Simulation summary

When TiRu$_{2}$NiAl$_{2}$ in Cmmm, orthorhombic is calculated with HSE06, the E$_{f}$ is -0.9 eV/atom.
We ran HSE06 on V$_{6}$CoSe$_{2}$ in P-62m, hexagonal (remark: doubtful: it includes the strain energy of another functional's geometry) and found that its E$_{f}$ is -0.2 eV/atom.
We ran vdW-DF on TaAgCu2 in Fm-3m and found that its E$_{f}$ is 0.3 eV/atom.
We ran r2SCAN on RhNi$_{3}$ in I4/mmm, tetragonal and found that its E$_{f}$ is 0.0 eV/atom.
We ran r2SCAN on CaZnOS in P6$_{3}$mc, hexagonal and found that its E$_{f}$ is -2.1 eV/atom.
When YSn2N3 in I4/mmm is calculated with r²SCAN+SOC, the E$_{f}$ is -0.2 eV/atom.
When NbV$_{3}$S$_{10}$ in Pm, monoclinic is calculated with r2SCAN (remark: doubtful: it includes the strain energy of another functional's geometry), the E$_{f}$ is -0.7 eV/atom.
When KPdO6Br in P312 is calculated with LDA, the E$_{f}$ is -0.6 eV/atom.
When BaLa$_{2}$Co in R3m, rhombohedral is calculated with rev-vdW-DF2 (remark: doubtful: it includes the strain energy of another functional's geometry), the E$_{f}$ is -0.1 eV/atom.
We ran HSE06 on CoAl$_{5}$ in P4/mmm, tetragonal (remark: doubtful: it includes the strain energy of another functional's geometry) and found that its E$_{f}$ is -0.1 eV/atom.
When BiInSb$_{2}$Te$_{6}$ in Cm, monoclinic is calculated with rVV10, the E$_{f}$ is -0.2 eV/atom.
When Ba$_{2}$ZnAl in P4/mmm, tetragonal is calculated with LAK, the E$_{f}$ is -0.1 eV/atom.
When CuGa3As2Se2 in P-4m2 is calculated with HSE06, the E$_{f}$ is -0.5 eV/atom.
When NaCaScF$_{6}$ in P3, trigonal is calculated with vdW-DF2, the E$_{f}$ is -4.1 eV/atom.
We ran rVV10 on Cu2TiCl6 in R3 and found that its E$_{f}$ is -1.2 eV/atom.
When Rh$_{2}$Cd$_{3}$AuZn$_{6}$ in I4mm, tetragonal is calculated with r2SCAN, the E$_{f}$ is -0.2 eV/atom.
When Cu$_{3}$S$_{2}$Se in R3m, rhombohedral is calculated with r2SCAN, the E$_{f}$ is -0.2 eV/atom.
When MoNi$_{5}$ in P-62m, hexagonal is calculated with PBEsol, the E$_{f}$ is -0.1 eV/atom.
When Ti$_{3}$Au in Cmcm, orthorhombic is calculated with r²SCAN+SOC, the E$_{f}$ is -0.3 eV/atom.
We ran optB86b-vdW on InGa5ScP7 in R3m (remark: doubtful: it includes the strain energy of another functional's geometry) and found that its E$_{f}$ is -0.4 eV/atom.
We ran PBEsol on Ag2CdSiSSe3 in Cm and found that its E$_{f}$ is -0.4 eV/atom.
When Al$_{3}$NP$_{2}$ in P6$_{3}$mc, hexagonal is calculated with r2SCAN, the E$_{f}$ is -0.7 eV/atom.
When Na$_{2}$PtO$_{2}$ in P-3m1, trigonal is calculated with vdW-DF, the E$_{f}$ is -0.8 eV/atom.
We ran BEEF-vdW on MgRh$_{2}$ZnGa$_{2}$ in P-3m1, trigonal and found that its E$_{f}$ is -0.5 eV/atom.